DFT results

surface obtained by adding 1.5 H atoms per nm² to bare Cu(111), recoil ejection of CuH from the surface, CuH incl. shared ligands, outward surface-normal recoil of 4.856 eV (one trajectory), 9 Cu-Cu and 2 H-Cu surface bonds, Cu 0.96 Å below the top atom, 0.66 nm² cell, 0 K | r2SCAN molecular dynamics | net rise of the CuH over the first 145.28 fs: 3.50 angstrom | net rise of the CuH over the first 192.39 fs: 4.01 angstrom